Calculated properties

DFT (PBEsol) run on ZnSc4As4S [R3m] finished: hole effective mass (harmonic mean over directions) = 2.021 m0
DFT (PBEsol) run on CuPtCo₂O₄ [P2/c, no. 13], at 2 GPa finished: cell volume per atom = 10 Å³ per atom
DFT-LDA run on PtMg₇ [Fm-3m, no. 225] finished: D(E) averaged from about 0.2 eV below to about 0.2 eV above EF = 0.378 states/eV per atom
PBEsol+DMFT run on MnPdNi [C2/m, no. 12] finished: largest lasting magnetic moment of any d shell in the paramagnetic regime = 3.824 μB, largest unscreened (instantaneous) d-shell local moment = 3.931 μB